Computed values

ωB97M-V//PBE0-D3(BJ) run on the gas-phase reaction PtCl → Pt + Cl (remark: not checked against measurements; spin-orbit coupling is treated only roughly; a ground state's spin is unsure; the program warned about an electronic state) finished: bond dissociation energy at 298 K (as an enthalpy) = 295.8 kJ mol⁻¹, reaction Gibbs energy, Δ_rG, at T = 298 K and p = 1 bar = 266 kJ mol⁻¹, reaction Gibbs energy, Δ_rG, at T = 500 K and p = 1 bar = 246 kJ mol⁻¹, reaction Gibbs energy, Δ_rG, at T = 700 K and p = 1 bar = 225 kJ mol⁻¹